First-principles data

bare rutile SnO2(110), ordered monolayer of the alcohol C12H26O (R-OH → RO* + H*, R = dodecyl, H* on a surface anion), 3.11 molecules per nm², 2 per cell | rev-vdW-DF2 (remark: this kind of calculation missed its lab check; sensitive to the slab's thickness; such tilts were far too large) | average inclination of the tails to the substrate normal: 58 °
GaAlAs2 (P-4m2) with O on 6.25% of the As sites (1.4×10²¹ cm⁻³), ordered alloy, periodic array of neutral dopants, at the undoped r2SCAN lattice, site symmetry mm2, no spin-orbit coupling | HSE06 on r2SCAN geometries (remark: not checked against measurements; another form is close in energy, and other methods may prefer it; one dopant per cell can't show mixed charge states) | host-band free-carrier density normalised to the dopant density: 0.00